First-principles data

Crystal  Symmetry  Functional  Mean distance from Ge to its 8 nearest neighbours [Å]
monoclinic iridium palladium nickel germanide (Ir2PdNiGe4)  Pm  PBEsol  2.615
monoclinic platinum palladium nickel germanide (PtPdNi2Ge4)  Pm  PBEsol  2.596
K2Au8Sn3Ge  Fmm2  PBE  2.876